Simulation summary

We ran r2SCAN on GdNiSi (space group P-6m2) (element: H) and found that its average H binding energy at interstitial sites is 0.54 eV atom⁻¹, its volumetric swelling on hydrogen uptake is 1.9 %, its energy above the convex hull of competing phases when fully loaded with hydrogen is 102 meV per atom, its hydrogen-induced volume expansion per H atom is 1.1 Å^3 and its mean binding energy of the H atoms taken up on filling is 0.54 eV.

When hexagonal LaCu$_{2}$Ag$_{3}$ (space group #191) (element: H) is calculated with r2SCAN, the average H binding energy at interstitial sites is 0.16 eV atom⁻¹, the volumetric swelling on hydrogen uptake is 2.2 %, the moles of H atoms taken up per mole of host formula units is 1, the energy above the convex hull of competing phases when fully loaded with hydrogen is 131 meV per atom and the absolute value of the volume change per inserted hydrogen atom is 2.5 Å^3.

When trigonal Li$_{2}$Cu$_{3}$Al (space group #164) (element: H) is calculated with r2SCAN, the average H binding energy at interstitial sites is 0.34 eV atom⁻¹, the volumetric swelling on hydrogen uptake is 13.2 %, the moles of H atoms taken up per mole of host formula units is 2 and the energy above the convex hull of competing phases when fully loaded with hydrogen is 164 meV per atom.

We ran r2SCAN on tetragonal Er$_{2}$RhPd (space group #123) (element: H) (remark: 4f levels left out) and found that its average H binding energy at interstitial sites is 0.33 eV atom⁻¹, its volumetric swelling on hydrogen uptake is 15.4 %, its moles of H atoms taken up per mole of host formula units is 4, its energy above the convex hull of competing phases when fully loaded with hydrogen is 130 meV per atom and its hydrogen-induced volume expansion per H atom is 3.0 Å^3.

We ran r2SCAN on trigonal Hf$_{3}$Mn$_{2}$Ir (space group #164) (element: H) and found that its average H binding energy at interstitial sites is 0.29 eV atom⁻¹, its volumetric swelling on hydrogen uptake is -1.8 %, its moles of H atoms taken up per mole of host formula units is 3, its energy above the convex hull of competing phases when fully loaded with hydrogen is 159 meV per atom and its absolute value of the volume change per inserted hydrogen atom is 0.6 Å^3.

When Ho3Mg3CuAu2 (space group P-62m) (element: H) is calculated with r2SCAN (remark: 4f levels left out), the average H binding energy at interstitial sites is 0.29 eV atom⁻¹, the volumetric swelling on hydrogen uptake is 0.3 %, the moles of H atoms taken up per mole of host formula units is 1, the energy above the convex hull of competing phases when fully loaded with hydrogen is 65 meV per atom and the absolute value of the volume change per inserted hydrogen atom is 0.5 Å^3.

We ran r2SCAN on tetragonal Gd$_{2}$CdGe$_{2}$ (space group #127) (element: H) and found that its average H binding energy at interstitial sites is 0.04 eV atom⁻¹, its volumetric swelling on hydrogen uptake is 7.7 %, its moles of H atoms taken up per mole of host formula units is 2, its energy above the convex hull of competing phases when fully loaded with hydrogen is 68 meV per atom and its absolute value of the volume change per inserted hydrogen atom is 4.4 Å^3.

We ran r2SCAN on cubic HfMn (space group #221) (element: H) and found that its average H binding energy at interstitial sites is 0.69 eV atom⁻¹, its volumetric swelling on hydrogen uptake is 4.0 %, its moles of H atoms taken up per mole of host formula units is 1, its energy above the convex hull of competing phases when fully loaded with hydrogen is 133 meV per atom and its absolute value of the volume change per inserted hydrogen atom is 1.4 Å^3.

We ran r2SCAN on YNi3CuAl (space group P2/m) and found that its average H binding energy at interstitial sites is 0.32 eV atom⁻¹, its volumetric swelling on hydrogen uptake is 3.5 %, its moles of H atoms taken up per mole of host formula units is 1, its energy above the convex hull of competing phases when fully loaded with hydrogen is 66 meV per atom and its mean binding energy of the H atoms taken up on filling is 0.32 eV.

We ran r2SCAN on hexagonal U$_{3}$Rh$_{2}$PtZn$_{3}$ (space group #189) (element: H) and found that its average H binding energy at interstitial sites is 0.08 eV atom⁻¹, its volumetric swelling on hydrogen uptake is 5.6 %, its moles of H atoms taken up per mole of host formula units is 2, its energy above the convex hull of competing phases when fully loaded with hydrogen is 92 meV per atom and its hydrogen-induced volume expansion per H atom is 4.8 Å^3.

When tetragonal GdScBi (space group #139) (element: H) is calculated with r2SCAN, the average H binding energy at interstitial sites is 0.75 eV atom⁻¹, the volumetric swelling on hydrogen uptake is -1.4 %, the moles of H atoms taken up per mole of host formula units is 0.5, the energy above the convex hull of competing phases when fully loaded with hydrogen is 18 meV per atom and the hydrogen-induced volume expansion per H atom is -2.4 Å^3.

When trigonal LaYCu$_{2}$Ge$_{2}$ (space group #164) (element: H) is calculated with r2SCAN, the average H binding energy at interstitial sites is 0.32 eV atom⁻¹, the volumetric swelling on hydrogen uptake is 2.4 %, the moles of H atoms taken up per mole of host formula units is 2, the energy above the convex hull of competing phases when fully loaded with hydrogen is 26 meV per atom and the absolute value of the volume change per inserted hydrogen atom is 1.4 Å^3.